First-principles data

Within HSE06 hybrid DFT, Y5RuCu4 (space group P4/mmm) is found to have an electronic DOS in a window of about ±0.2 eV centered on the Fermi energy of 0.510 states/eV per atom.
Within vdW-DF3-opt2, the (1 1 0) facet of Ca3AgIn2 (space group P4/mmm) (film 13.1 angstroms in thickness) (remark: doubtful) is found to have an electronic DOS in a window of about ±0.2 eV centered on the Fermi energy of 0.594 states/eV per atom.
A slab model of the (10-10) surface of YAgSn (about 8 Å thick, with zinc in place of the outermost silver) was studied in r2SCAN meta-GGA, where its electronic DOS in a window of about ±0.2 eV centered on the Fermi energy equals 0.653 states/eV per atom.
Within HSEsol, a 2D sheet of TaSe2 (space group R-3m) (4 monolayers) is found to have an electronic DOS in a window of about ±0.2 eV centered on the Fermi energy of 0.461 states/eV per atom.
The (0 1 0) facet of ScCoTiSi2 (space group C2/m) (film 5.8 angstroms in thickness) was studied in HSE03, where its electronic DOS in a window of about ±0.2 eV centered on the Fermi energy equals 0.539 states/eV per atom.
The (1 1 0) facet of Ba5Sr4Mg (space group P4/mmm) (film 6.1 angstroms in thickness) was studied in GGA-PBEsol, where its electronic DOS in a window of about ±0.2 eV centered on the Fermi energy equals 1.239 states/eV per atom.
The (0 0 1) facet of CoRuP2 (space group P2_1/m) (film 5.8 angstroms in thickness) was studied in r2SCAN meta-GGA (remark: doubtful), where its electronic DOS in a window of about ±0.2 eV centered on the Fermi energy equals 0.737 states/eV per atom.
Within GGA-PBEsol, a slab model of the (101) surface of WSi (roughly 11 angstroms thick) is found to have an electronic DOS in a window of about ±0.2 eV centered on the Fermi energy of 0.352 states/eV per atom.
The (11-20) facet of TiNbAlN (space group P-6m2) (film 7.5 angstroms in thickness) was studied in r2SCAN+SOC, where its electronic DOS in a window of about ±0.2 eV centered on the Fermi energy equals 0.642 states/eV per atom.
Within HSE06 hybrid DFT, a slab model of the (001) surface of YSc2Te4 (approximately 13 Å thick, indexed in the ordered unit cell, with Se on the outermost Te sites) is found to have an electronic DOS in a window of about ±0.2 eV centered on the Fermi energy of 0.469 states/eV per atom.
The (1 0 0) facet of V4NiGa (space group Cmmm) (film 7.8 angstroms in thickness) was studied in r2SCAN+SOC, where its electronic DOS in a window of about ±0.2 eV centered on the Fermi energy equals 0.973 states/eV per atom.
Within TASK, the (1 0 0) facet of PuPd2Si2 (space group I4/mmm) (film 8.1 angstroms in thickness) (remark: not the ground state) is found to have an electronic DOS in a window of about ±0.2 eV centered on the Fermi energy of 0.999 states/eV per atom, a spin polarization ratio near the Fermi energy of 58.55 % and a maximum site-projected spin moment of 5.614 μB.
Within r2SCAN+SOC, the (1 1 0) facet of PtCu2Al (space group F-43m) (film 4.2 angstroms in thickness) (remark: doubtful) is found to have an electronic DOS in a window of about ±0.2 eV centered on the Fermi energy of 0.389 states/eV per atom.
The (1 0 0) facet of BaAu2InSn (space group I-4m2) (film 4.6 angstroms in thickness) was studied in HSEsol (remark: doubtful), where its electronic DOS in a window of about ±0.2 eV centered on the Fermi energy equals 0.461 states/eV per atom.
A (110) film of Cs2TcBr6 (about 11 Å thick (on the ordered crystal's own axes)) was studied in HSE06 hybrid DFT (remark: doubtful: the run may have ended in a false, metastable or unconverged electronic or spin state), where its electronic DOS in a window of about ±0.2 eV centered on the Fermi energy equals 0.568 states/eV per atom.
Within N12, the (100) surface of SrAu2Al2 (space group P4/nmm) (4.4 Å film) (remark: doubtful) is found to have an electronic DOS in a window of about ±0.2 eV centered on the Fermi energy of 0.519 states/eV per atom.